First-principles data

[r2SCAN+rVV10] bare GaN(10-10) surface, Si atom (bonded to 3 Cl and Si, and to N of the surface) of intact adsorbed Si2Cl6, coverage 1.01 per nm² (remark: partly dissociated, with a bond stretched by over 18%; at best metastable, as a reacted form is lower): shortest bond length Si-Cl = 2.09 Å, longest bond length Si-Cl = 2.48 Å, bond length Si-Si = 2.39 Å, bond length Si-N (to the surface) = 1.76 Å, height above the adsorbate-free surface's top heavy atom = 1.9 Å